| compound | case | method | remark | log10(r/s⁻¹) per free site from the gas at 1 Torr and 100 °C | log10(r/s⁻¹) per free site from the gas at 1 Torr and 200 °C | log10(r/s⁻¹) per free site from the gas at 1 Torr and 300 °C | log10(r/s⁻¹) per free site from the gas at 1 Torr and 400 °C | common logarithm of the rate coefficient in s⁻¹ for reaction from the adsorbed state at T = 100 °C | common logarithm of the rate coefficient in s⁻¹ for reaction from the adsorbed state at T = 200 °C |
|---|---|---|---|---|---|---|---|---|---|
| α-cristobalite SiO2(101) surface with 4.9 single silanol groups/nm² | reaction Zn-O-H* + GaMe3 → Zn-O-GaMe2* + CH4 (next cycle's ligand exchange; following O-H* + ZnMe2 → O-ZnMe* + CH4 and then O-ZnMe* + H2O → O-Zn(OH)* + CH4; the grafted Zn is bonded to one O and one OH of the surface), 1.63 nm² cell | transition-state theory on RPBE//r2SCAN+rVV10 | r2SCAN+rVV10 missed its lab check on barriers; a higher saddle may lie on the way; a lower path may exist | -11.3 | -8.8 | -7.2 | -6.1 | -0.7 | 2.1 |